{"compound": "low quartz (O2Si)", "method": "LAK", "remark": "doubtful: it includes the strain energy of another functional's geometry", "energy relative to the Ima2 phase [meV/atom]": -30.21}